Within DFT-r2SCAN, the C_Si–H complex near the interface between SiO$_2$ and the polar faces of 4H-SiC (3.2 Å inside 4H-SiC from interface 1, SiO$_2$/4H-SiC on the (0001) Si face) (remark: one site in one model; the passivant doesn't stay bonded at the defect; not checked against measurements) is found to have a binding energy (positive if bound) relative to interstitial H 7.0 Å into the 4H-SiC (Fermi level at the VBM of 4H-SiC) of 2.05 eV and a binding energy (positive if bound) relative to interstitial H 7.0 Å into the 4H-SiC (Fermi level at mid-gap of 4H-SiC) of 2.26 eV.